Computed values

When an unsupported (010) film with a thickness of 3.89 nm, made of hafnium disilicide (space group Cmcm, orthorhombic) (26 atomic planes, Si termination top and bottom, bulk-truncated d12(Si–Hf) = 2.10 Å, 300 K, I ∥ [001]) is calculated with r²SCAN (remark: not checked against measurements), the ballistic conductance per unit width is 20.2 G₀/nm, the ballistic conductance per unit cross-sectional area is 0.403 ×10¹⁵ S/m², the bulk-normalized ballistic conductance per area is 0.965 and the conductivity normalised by its bulk value at the same constant τ is 0.897.